TiCu₂ (Cmcm), Ti 2p XPS peak, reference: titanium, in space group 194 by r2SCAN -> BE shift 0.21 eV, screening contribution to the core-level shift -0.12 eV
TiV3N4 (Pm-3m), Ti 2p core level, reference: titanium, in space group 194 by r2SCAN -> BE shift 1.36 eV, screening contribution to the core-level shift 0.04 eV